In6Pt4Ba (P-6m2), neutral v_In center (11-fold site), 33-atom supercell, elemental reference states by HSE06 (remark: doubtful: it includes the strain energy of another functional's geometry) => E_form 2.02 eV
Ba4PBiO (I4mm) by PBEsol => conduction-band effective mass 0.18 m_0
MgCrF6 (P312), neutral F interstitial, 24-atom cell by HSE06 => calculated occupied-unoccupied gap 2.969 eV, cell spin magnetic moment 5 μB, maximum site-projected spin moment 1.735 μB
(11-20)-oriented CuGdO2 surface (R-3m), 5.4 Å slab by r2SCAN => electron affinity χ 1.71 eV
FeMnCeGe2 (I-4m2) by SCAN+rVV10 => near-Fermi-level density of states (DOS, window half-width ≈ 0.4 eV) 1.329 states/eV per atom, spin polarisation in the vicinity of the Fermi level 37.28 %, maximum site-projected spin moment 3.035 μB
Ca4H2F2BrCl3 (Fmm2) by SevenNet-0+D3(BJ) (machine-learned potential) => mean atomic volume 17.2 Å3/atom
ScLaGeO5 (C2/c), Zr_La center, 1/4 substitution by HSE06 => calculated maximum gap around the Fermi energy 3.709 eV, calculated occupied-unoccupied gap 1.745 eV, cell spin magnetic moment 1 μB, maximum site-projected spin moment 0.433 μB
CuInSiSe4 (C2) by HSE06 => lattice parameter a 8.318 Å, b-axis length 10.33 Å, unit-cell parameter c 5.885 Å, density 4.850 g/cc, average distance from each atom to its closest neighbor 2.351 Å, mean nearest-neighbour (NN) distance of silicon for a coordination number of 4 2.280 Å